First-principles data

crystal; space group; method; result
AgAlGeO4; I-4; r2SCAN; "root-mean-square displacement of Ag along one axis at 298 K 0.134 Å; root-mean-square displacement of Al along one axis at 298 K 0.085 Å; root-mean-square displacement of Ge along one axis at 298 K 0.086 Å; root-mean-square displacement of O along one axis at 298 K 0.106 Å"
LaRuGe3; I4mm; r2SCAN; "root-mean-square displacement of La along one axis at 298 K 0.082 Å; root-mean-square displacement of Ru along one axis at 298 K 0.067 Å; root-mean-square displacement of Ge along one axis at 298 K 0.088 Å"
AgAsS; Pnma; r2SCAN; "root-mean-square displacement of Ag along one axis at 298 K 0.183 Å; root-mean-square displacement of As along one axis at 298 K 0.125 Å; root-mean-square displacement of S along one axis at 298 K 0.146 Å"
cuprostibite (Cu2Sb); -; r2SCAN; "root-mean-square displacement of Cu along one axis at 298 K 0.109 Å; root-mean-square displacement of Sb along one axis at 298 K 0.091 Å"